{"compound": "MoSe2", "space_group": "R3m", "system": "carriers: electrons", "method": "full matrix elements in PBEsol, on HSE06's bands", "remark": "not converged", "μ_e from full e–ph matrix elements [cm2/V·s]": 450}